Computed values

Compound	System	Functional	Result
intermediate in the aqueous cleavage of the Ti-N bond of Ti(NH2)3-NHTi(NH2)3 (a cluster model of a nitrogen-rich nitride of Ti) by HF with H3O⁺	3 further explicit waters, etchant at 1 mol/L, its parts already together, a path on which the metal first binds the new group; at this point: with the bond whole and a new group other than water on the metal	B3LYP-D4/C-PCM	Ti(central)–N(leaving) bond length 2.117 angstrom
intermediate in the aqueous cleavage of the Ti-N bond of Ti(OOH)(OH)2-NHTi(OH)3 (a cluster model of titanium nitride in peroxide) by HF2⁻	3 further explicit waters, etchant at 1 mol/L, a path on which the metal first binds the new group; at this point: with the bond whole and a new group other than water on the metal	B3LYP-D4/C-PCM	Ti(central)–N(leaving) bond length 2.082 angstrom; Ti-F bond length (entering group) 1.834 angstrom; angle subtended at the central atom by the added group and the leaving group 87 degrees